DFT results

formula, case, method, remark, ⁶⁷Zn quadrupole coupling constant (C_Q) [MHz]
InGaZnO4 with an amorphous structure, "Zn atom (bonded to 4 O at 1.93 to 2.07 Å), pristine, quenched model 6", LAK on r2SCAN geometries, such values missed their lab check; a learned potential made the glass, 19.8